Simulation summary

At the LDA level, Sc₄AgAl₃ (Pmmm, orthorhombic) shows a DOS within ~0.2 eV of EF of 0.688 states/eV per atom.
At the r2SCAN+D3(BJ) level, AsP₅ (Cm, monoclinic) shows a ΔHf of 0.03 eV/atom.
According to PBEsol, Ga₂AlP₂Sb (I4̄m2, tetragonal) has a calculated minimum direct band gap of 0.469 eV.
According to PBEsol, Ca₂MnO₃ (Immm, orthorhombic) has a mean atomic volume of 12.3 Å3/atom.
At the rev-vdW-DF2 level, Hg₂GeTe₄ (I4̄2m, tetragonal) shows a bulk modulus of 25 GPa.
According to r2SCAN, MoTaNbC₃ (P3̄m1, trigonal) has a mean atomic volume of 10.9 Å3/atom.
At the PBEsol level, In3Al2P4Sb (Imm2) shows a speed of sound (shear waves, polycrystal) of 2.774 km/s and a Debye temperature from elastic constants of 315.5 K.
At the LDA level, Mg₇Sn (Fm3̄m, cubic) shows a mean atomic volume of 21.8 Å3/atom.